Computed values

HSE06 run on Rb2SSe2 (space group Cmc21) finished: calculated energy band gap = 1.99 eV
HSE12s run on Mg5TiIr6, (001)-cut slab, ~13 Å thick ({110} of the parent cubic lattice) finished: electronic density of states near the Fermi level (within about 0.2 eV) = 0.305 states/eV per atom
OFR2 run on A15 Cr3Ge, Sb substituting for Ge, substitution level 1/8 (remark: doubtful: it includes the strain energy of another functional's geometry) finished: ΔE_sub = 1.53 eV
PBEsol run on BaMnP2Se8 (space group P-3), (10-10) face, film thickness 10.5 Å finished: IP = 5.47 eV
PBEsol run on SrCaHgP2 (space group Cmc21), (100) face, film thickness 8.5 Å finished: IP = 3.98 eV
r2SCAN run on CaTi2Ir3 (space group P4/mmm), (110) surface, 8.6 Å film finished: average nearest-neighbour interatomic distance = 2.633 angstrom, film thickness t from the outermost nuclear positions = 7.658 angstrom, shortest interatomic distance = 2.428 angstrom
r2SCAN run on LiAlPb2O6 (space group R3), neutral O interstitial, 40-atom cell, from the pure elements finished: defect formation energy = 1.80 eV
HSE06 run on Co2Pt2Cu (space group Imm2), (010) face, film thickness 7.2 Å (remark: doubtful: it includes the strain energy of another functional's geometry) finished: surface energy per unit area = 1.70 J/m^2
optB88-vdW run on ordered Hf0.5Zr0.5S0.5Se1.5 (space group P-3m1), neutral S self-interstitial, periodic cell with 48 atoms finished: calculated largest gap near EF = 0.302 eV, calculated HOMO-LUMO gap = 0.302 eV
r2SCAN+rVV10 run on monoclinic Y2O3 (space group C2/m), (001) surface, 14.0 Å film finished: IP = 2.60 eV
r2SCAN run on Ti4C2SnPb (space group P2/m) finished: polycrystalline transverse sound velocity = 2.935 km/s, θD from the mean sound velocity = 391.8 K
MACE-MPA-0 (machine-learned potential) run on Zr3Pd2NiAl3 (space group P-62m) (remark: doubtful: it relaxed to a cell whose proportions differ from the given one's by over 8%) finished: bulk modulus B = 125 GPa
HSE06 run on Fe8Sn (space group I4/mmm), (100) face, film thickness 11.3 Å (remark: doubtful) finished: work function = 3.69 eV
HSE06 run on Fe5Pt (space group R-3m), (11-20) face, film thickness 7.7 Å (remark: not the ground state) finished: electronic density of states near the Fermi level (within about 0.2 eV) = 0.206 states/eV per atom, spin polarisation in the vicinity of the Fermi level = 0.30 %, highest spin magnetic moment among all atomic sites = 3.349 Bohr magnetons
HSE06 run on YAgSe2 (space group P212121), (001) face, film thickness 13.6 Å finished: calculated smallest direct gap = 2.172 eV
mBJ run on NaLiMgTe2 (space group Cm) finished: me* = 0.26 m_0
HSE06 run on ordered Ba1.5Sr0.5LaO3 (space group C2) finished: calculated energy band gap = 0.00 eV
optB86b-vdW run on TaCl3Br (space group Immm), Se substituting for Br, substitution level 1/8 finished: total magnetic moment per cell = 0.999 Bohr magnetons, highest spin magnetic moment among all atomic sites = 0.330 Bohr magnetons
HISS run on Y4C5 (space group Pbam), Zr substituting for Y (5-fold site), substitution level 1/16 (remark: doubtful: the cells may differ in a second way, such as a distortion that only some of them made, so their differences needn't come from the stated change) finished: electronic density of states near the Fermi level (within about 0.4 eV) = 0.210 states/eV per atom
SG4 run on Ca5MgTeS5 (space group Cm) finished: hole conductivity effective mass (directional harmonic mean) = 0.492 m_0
PET-OMat-S (machine-learned potential) run on BaCuPS4 (space group I-4), (100) face, film thickness 10.1 Å finished: surface energy per unit area = 0.14 J/m^2
r2SCAN run on BeCu (space group Pm-3m), (110) surface, 20.7 Å film finished: average nearest-neighbour interatomic distance = 2.301 angstrom, film thickness t from the outermost nuclear positions = 18.84 angstrom
PBEsol run on ZrMoO4 (space group I41/amd) finished: E_form = -2.57 eV/atom
r2SCAN run on CuZnGaSe3 (space group Cm), (010) face, film thickness 5.9 Å finished: surface energy per unit area = 0.44 J/m^2
r2SCAN run on NbNi2 (space group Fd-3m), Au substituting for Ni, substitution level 1/16 finished: electronic density of states near the Fermi level (within about 0.4 eV) = 0.949 states/eV per atom, spin polarisation in the vicinity of the Fermi level = 7.75 %, total magnetic moment per cell = 11.19 Bohr magnetons, highest spin magnetic moment among all atomic sites = 0.652 Bohr magnetons
HSE06 run on NiC4N2H8O4 (space group C2/m), sheet, 2 layers finished: me* = 2.93 m_0
M06 run on ordered Mg0.125Zn0.875O (space group R3m) finished: calculated largest gap near EF = 3.376 eV, calculated HOMO-LUMO gap = 3.376 eV
r2SCAN run on Rh2Cu5 (space group C2/c), (100) face, film thickness 11.4 Å finished: average nearest-neighbour interatomic distance = 2.511 angstrom, film thickness t from the outermost nuclear positions = 10.34 angstrom, shortest interatomic distance = 2.473 angstrom
r2SCAN+SOC run on GaGe2Bi (space group I-42d), (110) face, film thickness 4.2 Å finished: surface energy per unit area = 0.65 J/m^2
HSE06 run on Ruddlesden-Popper Ba2SnO4, (100) face, film thickness 8.3 Å finished: calculated energy band gap = 3.57 eV
HSE06 run on Mg2Au3Ag4 (space group C2/m), neutral missing Ag atom (next to 4 Ag, 4 Au and 4 Mg), periodic cell with 36 atoms finished: electronic density of states near the Fermi level (within about 0.4 eV) = 0.249 states/eV per atom
PET-OMat-S (machine-learned potential) run on Mg2Rh2Si (space group P4/mbm) finished: Hill-averaged shear modulus GH = 41.67 GPa, Hill Young's modulus EH = 111.7 GPa, elastic stiffness constant C11 = 184.2 GPa, elastic stiffness constant C12 = 155.4 GPa, elastic stiffness constant C13 = 61.99 GPa, elastic stiffness constant C33 = 156.5 GPa